Computed values

| compound | symmetry | system | theory | result |
|---|---|---|---|---|
| HfTa$_{3}$Cr$_{8}$ | P$\bar{4}$m2, no. 115 | - | PBEsol | average DOS within approximately ±0.4 eV of the Fermi level 0.902 states/eV per atom; G$_{VRH}$ 88.42 GPa; polycrystalline Young's modulus (Hill) 237.0 GPa; elastic stiffness coefficient c$_{11}$ 367.7 GPa; elastic stiffness coefficient c$_{12}$ 180.5 GPa; elastic stiffness coefficient c$_{13}$ 193.7 GPa |
| Ag$_{2}$Cu$_{3}$Al$_{2}$ | C2/m, no. 12 | - | BEEF-vdW | average DOS within approximately ±0.4 eV of the Fermi level 0.263 states/eV per atom |
| SrYAl$_{3}$Ga | R3m, no. 160 | - | r2SCAN+D3(BJ) | average DOS within approximately ±0.4 eV of the Fermi level 0.479 states/eV per atom; enthalpy of mixing ΔH$_{mix}$ from the F$\bar{4}$3m end members SrYAl$_{4}$ and SrYGa$_{4}$ -8.108 meV per atom |
| InAgCu$_{2}$Sn$_{8}$ | I4/mmm, no. 139 | - | PBEsol | average DOS within approximately ±0.4 eV of the Fermi level 0.425 states/eV per atom; elastic stiffness coefficient c$_{11}$ 88.83 GPa; elastic stiffness coefficient c$_{12}$ 43.07 GPa; elastic stiffness coefficient c$_{13}$ 54.64 GPa; elastic stiffness coefficient c$_{33}$ 74.69 GPa; elastic stiffness coefficient c$_{44}$ -4.43 GPa |
| LuScIn$_{4}$S$_{8}$ | C2/m, no. 12 | - | PBEsol | average DOS within approximately ±0.4 eV of the Fermi level 0.379 states/eV per atom; G$_{VRH}$ 14.35 GPa; polycrystalline Young's modulus (Hill) 39.94 GPa; highest Γ-point phonon frequency of the simulation cell 294.6 1/cm; enthalpy of mixing ΔH$_{mix}$ from the Imma end members ScIn$_{2}$S$_{4}$ and LuIn$_{2}$S$_{4}$ 1.335 meV per atom; ν$_{H}$ 0.391 |
| Mg$_{3}$Hf$_{5}$ZrIn$_{3}$ | P$\bar{1}$, no. 2 | - | PBEsol | average DOS within approximately ±0.4 eV of the Fermi level 0.819 states/eV per atom; highest Γ-point phonon frequency of the simulation cell 273.4 1/cm; enthalpy of mixing ΔH$_{mix}$ from the P4/mmm end members MgZr$_{2}$In and MgHf$_{2}$In -1.006 meV per atom |
| Hf2ZrTe3S2Se | Cm | - | optB88-vdW | average DOS within approximately ±0.4 eV of the Fermi level 0.206 states/eV per atom; enthalpy of mixing ΔH$_{mix}$ from the Cm end members Hf$_{2}$ZrS$_{5}$Se and Hf$_{2}$ZrTe$_{5}$Se 14.31 meV per atom |
| Ag8InSn3 | Imm2 | - | PBEsol | average DOS within approximately ±0.4 eV of the Fermi level 0.242 states/eV per atom; G$_{VRH}$ 26.42 GPa; polycrystalline Young's modulus (Hill) 72.30 GPa; highest Γ-point phonon frequency of the simulation cell 147.5 1/cm; enthalpy of mixing ΔH$_{mix}$ from the Cmcm end members Ag$_{2}$In and Ag$_{2}$Sn -6.859 meV per atom; ν$_{H}$ 0.368 |
| Mg3Y6Cu2Ni | Cmmm | - | r2SCAN | average DOS within approximately ±0.4 eV of the Fermi level 0.703 states/eV per atom |
| BaSr$_{2}$Cu$_{3}$O$_{6}$ | C2/m, no. 12 | - | PBEsol | average DOS within approximately ±0.4 eV of the Fermi level 0.246 states/eV per atom; G$_{VRH}$ 66.12 GPa; polycrystalline Young's modulus (Hill) 167.2 GPa; highest Γ-point phonon frequency of the simulation cell 489.2 1/cm; enthalpy of mixing ΔH$_{mix}$ from the P4/mmm end members SrCuO$_{2}$ and BaCuO$_{2}$ 12.58 meV per atom; ν$_{H}$ 0.264 |
| ZrTiPbO$_{2}$ | Cmcm, no. 63 | - | r2SCAN | average DOS within approximately ±0.4 eV of the Fermi level 0.456 states/eV per atom; spin polarization around the Fermi energy 60.42 %; highest Γ-point phonon frequency of the simulation cell 589.2 1/cm; largest on-site spin moment 0.880 Bohr magnetons; enthalpy of mixing ΔH$_{mix}$ from the I4/mmm end members Zr$_{2}$PbO$_{2}$ and Ti$_{2}$PbO$_{2}$ -1.348 meV per atom |
| La$_{3}$SbBi$_{2}$ | Immm, no. 71 | - | r2SCAN | average DOS within approximately ±0.4 eV of the Fermi level 0.119 states/eV per atom; highest Γ-point phonon frequency of the simulation cell 139.6 1/cm |
| CaYZn | Cm, no. 8 | - | LDA | average DOS within approximately ±0.4 eV of the Fermi level 0.969 states/eV per atom |
| NbWRu6Si4 | I4/mmm | at 6 GPa | optPBE-vdW | average DOS within approximately ±0.4 eV of the Fermi level 0.512 states/eV per atom |
| TiPd3 | I4/mmm | - | LDA | average DOS within approximately ±0.4 eV of the Fermi level 0.643 states/eV per atom |
| Cu$_{2}$ZrTe$_{3}$ | C2/m, no. 12 | at 6 GPa | LDA | average DOS within approximately ±0.4 eV of the Fermi level 0.158 states/eV per atom |